First-principles data

At the rev-vdW-DF2 level, a neutral Sn-on-In antisite in BaPt2InSn in P-1 (30-atom cell) shows a density of states within about 0.4 eV of the Fermi level of 0.543 states/eV per atom.
According to r2SCAN, B substituting for Al (site 1 of 4) in Ga4Al4N7As in Cm (1 in 8) has a density of states within about 0.4 eV of the Fermi level of 0.032 states/eV per atom.
At the SevenNet-0 (machine-learned potential) level, a neutral Si vacancy in VSi2 in I4/mmm (27-atom cell, V-rich) shows a formation energy of 0.6 eV.
At the PBEsol level, the (100) SnInZn2Ba surface in P4/nmm, no. 129 (7.0 Å thick) shows a theoretical band gap of 0.0 eV.
At the SevenNet-l3i5 (machine-learned potential) level, the (110) surface of Sc5ZrAu4 in P4/mmm (9.3 Å film) shows a surface energy of 0.7 J/m2.
At the PBEsol level, the neutral Li interstitial in ordered Ba0.5Sr0.5Ga2O4 in P-31m, no. 162 (42-atom simulation cell, with respect to the elemental phases) shows a formation energy of 0.3 eV.
At the r2SCAN level, Cu2Ni3Ru2 in R-3m, no. 166 shows a volume of 12 Å³/atom.
At the r2SCAN level, In substituting for Ga in B2 CoGa in Pm-3m (1 in 16) shows a density of states within about 0.4 eV of the Fermi level of 0.604 states/eV per atom.
According to r2SCAN, Hg substituting for In (site 3 of 3) in In5Ga2Sb7 in F222 (1 in 15) has a substitution energy of 0.3 eV.
According to rigid-ion Morse (force field), the (010) ZrCa2O4 surface in Pbam, no. 55 (4.9 Å thick) has a surface energy of 1.5 J/m2.
At the r2SCAN level, a two-dimensional structure of WFeO4Cl in P4/nmm, no. 129 (2 monolayers) (remark: not the ground state) shows an electron affinity of 6.6 eV.
At the OFR2 level, the (100) surface of ZnAlNO in Pca21 (13.7 Å film) shows an electron affinity of 3.7 eV.
At the optB88-vdW level, the (110) GaIn2Mg surface in I-4m2, no. 119 (8.8 Å thick) shows a theoretical band gap of 0.0 eV.
According to DD-r2SCANH, a neutral O vacancy (site 3 of 4) in Zn6MgO7 in Imm2, no. 44 (28-site supercell) has a theoretical widest gap near the Fermi level of 3.190 eV and a theoretical gap between filled and empty levels of 3.190 eV.
At the PBEsol level, Fe3Na3Se6HO23 in P1, no. 1 shows a theoretical widest gap near the Fermi level of 0.594 eV and a theoretical gap between filled and empty levels of 0.049 eV.
According to r2SCAN, Ir substituting for Pt (site 2 of 4) in Pt8Y3Ca in P3m1, no. 156 (substitution level 1/24) has a lattice constant a of 5.412 Å, a lattice constant c of 8.838 Å, a mean distance from the doped site to its 6 nearest neighbours of 2.695 Å and a change in volume per atom of -0.213 %.
According to HSE06, Ag3Pd3InSb in Imm2 has a density of states within about 0.4 eV of the Fermi level of 0.304 states/eV per atom.
At the r2SCAN+D3(BJ) level, Li substituting for Pt in 1T-PtS2 in P-3m1 (1 in 9) (remark: doubtful) shows a net spin moment of the cell of 0.481 μB and a largest spin moment on one atom of 0.069 μB.
According to PBEsol, Ga substituting for Ge in Al2SrGe2O8 in P-3, no. 147 (x_Ga = 25%) has a net spin moment of the cell of 1 μB and a largest spin moment on one atom of 0.331 μB.
According to r2SCAN, the (001) IrBaAs2 surface in Cmcm, no. 63 (9.0 Å thick) has a surface energy of 0.7 J/m2.
At the PBEsol level, the (001) surface of CoNi2 in Immm (11.0 Å film) shows a surface energy of 2.8 J/m2.
At the SevenNet-l3i5 (machine-learned potential) level, Pd7Mo in I4/mmm, no. 139 shows an elastic constant C44 of 75.85 GPa, a Poisson's ratio (Hill average) of 0.356, a longitudinal speed of sound in a polycrystal of 4.575 km/s, a transverse speed of sound in a polycrystal of 2.163 km/s and an elastic Debye temperature of 291.1 K.
At the LDA level, HfCaO3 in R-3, no. 148 shows a theoretical band gap of 4.9 eV.
At the r2SCAN+D3(BJ)-ATM level, Al substituting for Si in In2Ag2SiS6 in Cc, no. 9 (substitution level 1/4) (remark: doubtful: it includes the strain energy of another functional's geometry) shows a substitution energy of 0.2 eV.
According to r2SCAN, P substituting for Te (site 1 of 2) in PtSnS3Te in Cm, no. 8 (substitution level 1/4) (remark: doubtful: it includes the strain energy of another functional's geometry) has a substitution energy of 0.8 eV.
At the PBEsol level, the (110) AuMg2Sr surface in Cmcm, no. 63 (16.4 Å thick) shows a work function of 3.5 eV.
According to mBEEF, S substituting for Te in BeTe in F-43m, no. 216 (substitution level 1/27) (remark: doubtful: it includes the strain energy of another functional's geometry) has a substitution energy of -0.7 eV.
At the r2SCAN+rVV10 level, Cs2NbI6 in Fm-3m (remark: doubtful: it includes the strain energy of another functional's geometry) shows a formation energy of -1.4 eV/atom.
According to WC, the (110) SnPb3Se3Te surface in P4mm, no. 99 (15.7 Å thick) has an electron affinity of 3.8 eV.
At the r2SCAN+rVV10 level, the (100) surface of AuAg2Sn in I-4m2 (4.3 Å film) (remark: doubtful) shows a density of states within about 0.2 eV of the Fermi level of 0.328 states/eV per atom.
According to HSE06, the (11-20) surface of Sr2RhZn in R3m (8.6 Å film) (remark: doubtful: it includes the strain energy of another functional's geometry) has a surface energy of 0.6 J/m2.
According to mBJ, La substituting for Sr in LiSrBO3 in P21/c (1 in 4) has a net spin moment of the cell of 1 μB and a largest spin moment on one atom of 0.150 μB.